Computed values

Ca3FeNb2O9 (P-3m1) | DFT-LDA (remark: doubtful: the run may have ended in a false, metastable or unconverged electronic or spin state) | electronic DOS in a window of about ±0.4 eV centered on the Fermi energy: 0.169 states/eV per atom | DOS spin polarization near E_F: -77.06 % | largest atomic spin magnetic moment: 3.571 μB